Calculated properties

Hf5ZrN6 (#187), (0001) biaxial strain, ε = -2% / LAK / DOS within ~0.4 eV of E_F 0.246 states/eV per atom
Cd3Hg2Te5 (#160) / AM05 / volume 35.1 Å^3/atom